First-principles data

According to r²SCAN+rVV10, a B atom (bonded to 3 F, and to O of the surface) of intact adsorbed BF3 on β-Si3N4 (0001) facet functionalized with OH at 6.0/nm² and NH at 6.0/nm² (θ = 0.67 nm⁻²) (remark: the surface is metastable, as it has a lower form; a bond of the surface opens) has a shortest bond length B-F of 1.36 Å, a longest bond length B-F of 1.43 Å, a bond length B-O (to the surface) of 1.49 Å and a height above the adsorbate-free surface's top heavy atom of 1.0 Å.